intermetallic CaAuGa (Pnma); r²SCAN; ΔEf -0.77 eV per atom
CoPd2 (Immm); r²SCAN; ΔEf 0.01 eV per atom
GeAs (Pnnm); HSE06; ΔEf -0.04 eV per atom
sodium phosphide (NaP3) (C2221); r²SCAN; ΔEf -0.26 eV per atom